Calculated properties

thermal ALD of Rh on Rh(111) from RhCp(CO)2, then N2O, doses: 10 Pa for 2 s then 100 Pa for 10 s, with 5 s purges
functional: a mean-field microkinetic model on RPBE//rev-vdW-DF2 (worse than guessing on published processes)
remark: this model missed its lab check; the model has no sink for the precursor's carbon, so any that stays limits growth; no growth of Rh, with solid C favoured; that may be false, as this functional puts deposition too far uphill; not yet steady
net Rh growth per cycle (200 °C): 0.013 atoms/nm²